Computed values

Calculations on LaRu2B2 [Fddd] with HSE06 hybrid DFT (remark: doubtful: it includes the strain energy of another functional's geometry) yield an E_f of -0.64 eV atom⁻¹. With r2SCAN meta-GGA, we obtain for a neutral Ga vacancy defect (site 6 of 6) in Ga6AlAs4Sb3 [No. 1] (28-atom host supercell) a mean outward displacement of first-shell atoms from the defect site of -0.291 Å and a maximum change in position of a host atom of 0.469 Å. With DFT (PBEsol), we obtain for the (001) surface of TaIr [No. 51] (14.4 Å slab) an electronic DOS in a window of about ±0.4 eV centered on the Fermi energy of 0.841 states/eV per atom. Calculations on MnFePt2Ni7 [No. 8] with r2SCAN meta-GGA yield an average distance d_avg from Mn to the 12 nearest atoms of 2.545 Å and an average distance d_avg from Fe to the 12 nearest atoms of 2.537 Å. With HSE06 hybrid DFT, we obtain for GdCuGe [P63/mmc] a calculated electronic band gap of 0.00 eV. Calculations on AlGa3Se6 [No. 8] with HSE06 hybrid DFT yield an average distance d_avg from Ga to the 4 nearest atoms of 2.434 Å and an average distance d_avg from Al to the 4 nearest atoms of 2.410 Å. With LAK, we obtain for the (010) surface of Mo2RuTe4 [P-1] (13.9 Å film) an ionisation energy of 4.76 eV. With DFT (PBEsol), we obtain for Rh2Co3Ru [No. 2] an electronic DOS in a window of about ±0.4 eV centered on the Fermi energy of 1.345 states/eV per atom, a DOS spin polarization near EF of -15.83 %, a GH of 141.5 GPa, an E_VRH of 359.3 GPa, a largest local spin magnetic moment μ_spin of 1.573 μB and a polycrystalline Poisson's ratio ν (Hill average) of 0.269. Calculations on Ca2Zn3Al [P63/mmc] with DFT (PBEsol) yield a volume of 19.4 Å³ per atom. Calculations on the (101) surface of FeIn2S4 [No. 121] (4.9 Å slab) with LDA+SOC yield an electronic DOS in a window of about ±0.2 eV centered on the Fermi energy of 0.666 states/eV per atom, a largest local spin magnetic moment μ_spin of 3.041 μB and a largest single-atom μ_orb (magnitude) of 0.156 μB. With BEEF-vdW, we obtain for the (010) surface of VMoAs4 [No. 8] (8.2 Å slab) (remark: doubtful: it includes the strain energy of another functional's geometry) a γ_surf of 1.38 J/m². With PET-OMat-S (machine-learned potential), we obtain for Si substituting for Ge in GeSe2 [No. 122] (1 out of 16) a substitution energy E_sub of -0.52 eV. With SOGGA, we obtain for the (10-10) surface of PdNi3 [No. 166] (3.7 Å slab) an electronic DOS in a window of about ±0.2 eV centered on the Fermi energy of 1.903 states/eV per atom, a DOS spin polarization near EF of -75.00 % and a largest local spin magnetic moment μ_spin of 0.861 μB. With PET-OMat-S (machine-learned potential), we obtain for Na substituting for Al in Pt3Al [No. 221] (1 out of 8) a substitution energy E_sub of 2.44 eV. With RS-DDH, we obtain for RbNaCdTeSe [Ama2] a calculated electronic band gap of 2.64 eV. Calculations on the (11-20) surface of LaNiGe [No. 194] (8.2 Å slab) with r2SCAN+rVV10 yield a γ_surf of 1.55 J/m².